Computed values

According to rev-vdW-DF2, orthorhombic CO2 (space group Pbcn) (under 1 GPa) (remark: doubtful) has a mh* (harmonic average over directions) of 2.716 m_e.
According to HSE, orthorhombic ordered Mg0.5Cd0.5SnO2 (space group Cmmm) (at the lattice parameters of MgCdZn2O4) has an average DOS within approximately ±0.2 eV of the Fermi level of 0.193 states/eV per atom.
At the rev-vdW-DF2 level, trigonal GeTeSe (space group P-3m1) shows an average DOS within approximately ±0.4 eV of the Fermi level of 0.581 states/eV per atom.
According to SevenNet-0 (machine-learned potential), tetragonal In3CuSr (space group I4mm) has a lowest zone-centre optic mode frequency (negative when imaginary) of 38.66 cm^-1.
According to PET-OMat-S (machine-learned potential), MnNiCd6 (space group I4/mmm) (at 12 GPa) (remark: doubtful) has a volume of 17 Å^3/atom.
According to GGA-PBEsol, trigonal Bi10NbZrLa6 (space group P-31m) has a formation enthalpy of -0.8 eV per atom.
At the SevenNet-0+D3(BJ) (machine-learned potential) level, rhombohedral CdGeCl6 (space group R-3) shows a lowest zone-centre optic mode frequency (negative when imaginary) of 45.02 cm^-1.
According to r²SCAN+rVV10, trigonal Pt4WS7Se3 (space group P3m1) has a formation enthalpy of -0.5 eV per atom.